Simulation summary

[BEEF-vdW on rev-vdW-DF2 geometries] bare RuAl(110), ordered monolayer of the phosphonic acid C11H23O3P (R-PO(OH)2 → RPO3H* + ½ H2, R = undec-10-enyl), 3.19 molecules per nm², 2 per cell (remark: not checked against measurements; r2SCAN+rVV10's magnetism here may be an artefact): average reaction energy per adsorbate (uncoated surface and gas as reference, negative = favourable) = -2.23 eV, work function of the surface without the monolayer = 4.91 eV
[BEEF-vdW on rev-vdW-DF2 geometries] bare AlN(10-10), ordered monolayer of the thiol C11H24OS (R-SH → RS* + H*, R = 11-hydroxyundecyl, H* on a surface anion), 3.24 molecules per nm², 1 per cell (remark: not checked against measurements): average reaction energy per adsorbate (uncoated surface and gas as reference, negative = favourable) = -3.56 eV
[r2SCAN+rVV10 on rev-vdW-DF2 geometries] clean GaN(10-10) surface, ordered monolayer of the alcohol C18H38O (R-OH → RO* + H*, R = octadecyl, H* on a surface anion), molecular coverage 3.04 nm⁻², 1 per periodic cell (remark: not checked against measurements): average reaction energy per adsorbate (uncoated surface and gas as reference, negative = favourable) = -4.05 eV
[r2SCAN+rVV10 on rev-vdW-DF2 geometries] (111) face of bare iridium, ordered monolayer of the phosphonic acid C8H19O3P (R-PO(OH)2 → RPO3* + H2, R = octyl), molecular coverage 3.93 nm⁻², 1 per periodic cell (remark: not checked against measurements; a thicker slab probably binds a little more strongly): average reaction energy per adsorbate (uncoated surface and gas as reference, negative = favourable) = -1.69 eV
[rev-vdW-DF2] (111) face of bare gold, ordered monolayer of the sulfonic acid C8H18O3S (R-SO3H → RSO3* + ½ H2, R = octyl), molecular coverage 3.43 nm⁻², 1 per periodic cell (remark: not checked against measurements; without the herringbone reconstruction): average reaction energy per adsorbate (uncoated surface and gas as reference, negative = favourable) = -0.64 eV, area-normalized reaction energy with respect to the uncoated substrate and the vapor (negative values favorable) = -2.2 eV/nm², work function of the surface without the monolayer = 5.46 eV
[rev-vdW-DF2] bare wurtzite ZnO(10-10), ordered monolayer of the sulfonic acid C4H10O3S (R-SO3H → RSO3* + H*, R = butyl, H* on a surface anion), molecular coverage 3.98 nm⁻², 2 per periodic cell (remark: not checked against measurements): average reaction energy per adsorbate (uncoated surface and gas as reference, negative = favourable) = -2.75 eV, area-normalized reaction energy with respect to the uncoated substrate and the vapor (negative values favorable) = -10.9 eV/nm²
[r2SCAN+rVV10 on rev-vdW-DF2 geometries] bare rutile SnO2(110), ordered monolayer of the thiol C10H5F17S (R-SH → RS* + H*, R = 1H,1H,2H,2H-perfluorodecyl, H* on a surface anion), 3.11 molecules per nm², 2 per cell (remark: not checked against measurements; sensitive to the slab's thickness): average reaction energy per adsorbate (uncoated surface and gas as reference, negative = favourable) = -2.84 eV
[optB88-vdW on rev-vdW-DF2 geometries] clean NiAl(110) surface, ordered monolayer of the phosphonic acid C11H26NO3P (R-PO(OH)2 → RPO3H* + ½ H2, R = 11-aminoundecyl), molecular coverage 3.46 nm⁻², 2 per periodic cell (remark: not checked against measurements): average reaction energy per adsorbate (uncoated surface and gas as reference, negative = favourable) = -3.71 eV
[r2SCAN+rVV10 on rev-vdW-DF2 geometries] uncovered (110) surface of GeO2 with the rutile structure, ordered monolayer of the amine C18H39N (R-NH2 → RNH2*, R = octadecyl), molecular coverage 4.2 nm⁻², 3 per periodic cell (remark: not checked against measurements; sensitive to the slab's thickness; not every molecule is bonded to the surface): average reaction energy per adsorbate (uncoated surface and gas as reference, negative = favourable) = -2.98 eV
[BEEF-vdW on rev-vdW-DF2 geometries] (111) face of bare aluminum, ordered monolayer of the carboxylic acid C12H22O2 (R-COOH → RCOO* + ½ H2, R = undec-10-enyl), molecular coverage 4.15 nm⁻², 2 per periodic cell (remark: not checked against measurements; a thicker slab binds a little more weakly): average reaction energy per adsorbate (uncoated surface and gas as reference, negative = favourable) = -2.33 eV
[optB88-vdW on rev-vdW-DF2 geometries] (111) face of bare nickel, ordered monolayer of the carboxylic acid C7HF5O2 (R-COOH → RCOO* + ½ H2, R = pentafluorophenyl), molecular coverage 3.85 nm⁻², 2 per periodic cell (remark: not checked against measurements): average reaction energy per adsorbate (uncoated surface and gas as reference, negative = favourable) = -1.65 eV
[rev-vdW-DF2] (0001) face of bare ruthenium, ordered monolayer of the carboxylic acid C8H8O2 (R-COOH → RCOO* + ½ H2, R = benzyl), molecular coverage 3.17 nm⁻², 1 per periodic cell (remark: not checked against measurements): average reaction energy per adsorbate (uncoated surface and gas as reference, negative = favourable) = -1.82 eV, area-normalized reaction energy with respect to the uncoated substrate and the vapor (negative values favorable) = -5.8 eV/nm², work function of the surface without the monolayer = 5.38 eV
[r2SCAN+rVV10 on rev-vdW-DF2 geometries] uncoated beta-Ga2O3(010), ordered monolayer of the phosphonic acid C4H11O3P (R-PO(OH)2 → RPO3H* + H*, R = butyl, H* on a surface anion), molecular coverage 4.37 nm⁻², 3 per periodic cell (remark: not checked against measurements; the uncoated surface has a lower, rebuilt form; protons moved, so the layer isn't quite the equation's product): average reaction energy per adsorbate (uncoated surface and gas as reference, negative = favourable) = -3.89 eV
[r2SCAN+rVV10 on rev-vdW-DF2 geometries] (111) face of bare rhodium, ordered monolayer of the alkyne C12H5F17 (R-C≡CH → RCC* + ½ H2, R = 1H,1H,2H,2H-perfluorodecyl), molecular coverage 2.68 nm⁻², 1 per periodic cell (remark: not checked against measurements): average reaction energy per adsorbate (uncoated surface and gas as reference, negative = favourable) = -3.14 eV, work function of the surface without the monolayer = 5.24 eV
[rev-vdW-DF2] (110) face of bare molybdenum, ordered monolayer of the amine C6H7N (R-NH2 → RNH2*, R = phenyl), molecular coverage 3.58 nm⁻², 1 per periodic cell (remark: not checked against measurements; a ring has leant over, and binds through its carbons): average reaction energy per adsorbate (uncoated surface and gas as reference, negative = favourable) = -1.52 eV, area-normalized reaction energy with respect to the uncoated substrate and the vapor (negative values favorable) = -5.4 eV/nm²
[r2SCAN+rVV10 on rev-vdW-DF2 geometries] uncovered (110) surface of TiO2 with the rutile structure, ordered monolayer of the thiol C12H10S (R-SH → RS* + H*, R = biphenyl-4-yl, H* on a surface anion), molecular coverage 2.61 nm⁻², 1 per periodic cell (remark: not checked against measurements; sensitive to the slab's thickness): average reaction energy per adsorbate (uncoated surface and gas as reference, negative = favourable) = -1.62 eV
[optB88-vdW on rev-vdW-DF2 geometries] clean alpha-Al2O3 (0001), ordered monolayer of the carboxylic acid C12H25NO2 (R-COOH → RCOO* + H*, R = 11-aminoundecyl, H* on a surface anion), molecular coverage 2.56 nm⁻², 1 per periodic cell (remark: not checked against measurements): average reaction energy per adsorbate (uncoated surface and gas as reference, negative = favourable) = -3.51 eV
[BEEF-vdW on rev-vdW-DF2 geometries] (0001) face of bare cobalt, ordered monolayer of the phosphonic acid C11H26NO3P (R-PO(OH)2 → RPO3H* + ½ H2, R = 11-aminoundecyl), molecular coverage 3.17 nm⁻², 1 per periodic cell (remark: not checked against measurements): average reaction energy per adsorbate (uncoated surface and gas as reference, negative = favourable) = -1.87 eV, work function of the surface without the monolayer = 5.13 eV
[optB88-vdW on rev-vdW-DF2 geometries] 4H-SiC (0001) bearing a single OH on each uppermost Si atom, ordered monolayer of the silanetriol C10H7F17O3Si (O-H* + R-Si(OH)3 → O-Si(OH)2R* + H2O, R = 1H,1H,2H,2H-perfluorodecyl), molecular coverage 3.05 nm⁻², 1 per periodic cell (remark: not checked against measurements; on the hexagonally stacked one of this polytype's two terraces; the silanes aren't cross-linked; the reference surface relaxed to a lower form): average reaction energy per adsorbate (uncoated surface and gas as reference, negative = favourable) = -1.69 eV
[r2SCAN+rVV10 on rev-vdW-DF2 geometries] bare (001)-oriented monoclinic HfO2 surface, ordered monolayer of the alcohol C10H5F17O (R-OH → RO* + H*, R = 1H,1H,2H,2H-perfluorodecyl, H* on a surface anion), molecular coverage 2.53 nm⁻², 2 per periodic cell (remark: not checked against measurements; the surface may rebuild to a lower form): average reaction energy per adsorbate (uncoated surface and gas as reference, negative = favourable) = -3.35 eV